Simulation summary

Within r²SCAN+rVV10, La4Pd3Te8 (P-4m2) is found to have a formation enthalpy of -1.32 eV atom⁻¹.
Within r2SCAN, CsZnGaF6 (Imma) is found to have a main component Vzz of the EFG tensor at Cs of -0.67 ×10²¹ V/m², a η of the EFG at Cs of 0.08, an abs(CQ) for Cs of 0.056 MHz, a highest ν_NQR(Cs) of 0.012 MHz, a main component Vzz of the EFG tensor at Zn of -3.92 ×10²¹ V/m² and a η of the EFG at Zn of 0.22.
Ba3Bi2F (Cmcm) was studied in r²SCAN+rVV10, where its unscreened Drude plasma energy equals 2.43 eV, its minimum unscreened plasma energy over polarizations equals 0.09 eV, its energy of the lowest plasmon mode equals 8.09 eV, its αs (opaque sample) equals 68 %, its visible light transmission (VLT) through a 10 nm film equals 46 % and its hyperbolic spectral bandwidth Δ(ħω) equals 0.47 eV.
Within r2SCAN, AgPdSnSe4 (Imma) is found to have a nearest-neighbour bond length d(Pd–Se) of 2.55 Å, a nearest-neighbour bond length d(Ag–Se) of 2.56 Å and a nearest-neighbour bond length d(Sn–Se) of 2.67 Å.